First-principles data

At the DFT-r2SCAN level, Ru7Ni3 in Amm2 (+1.6% biaxial strain in the (100) plane) shows a density of states within about 0.2 eV of the Fermi energy of 1.102 states/eV per atom, a strain-induced change in total energy of 11.34 meV atom⁻¹ and a mean in-plane normal stress in the tension-positive convention of 8.738 GPa.
According to vdW-DF-cx, ordered In0.5Ga0.5AlSe3 in No. 164 ((10-10) plane strained biaxially by -1.5%) has a density of states within about 0.2 eV of the Fermi energy of 0.346 states/eV per atom.
At the DFT-PBEsol level, NaCl-type LaBi shows a density of states within about 0.2 eV of the Fermi energy of 0.155 states/eV per atom, an average v$_F$ of 5.277 10⁵ m/s, a G$_{VRH}$ of 28.43 GPa, an aggregate Young's modulus Y (VRH) of 72.37 GPa, a C$_{11}$ of 133.9 GPa and a C$_{12}$ of 12.76 GPa.
According to DFT (LDA), orthorhombic W$_2$Rh$_3$Co$_3$ in Amm2, orthorhombic has a density of states within about 0.2 eV of the Fermi energy of 0.881 states/eV per atom and a highest spin magnetic moment among all atomic sites of 0.009 Bohr magnetons.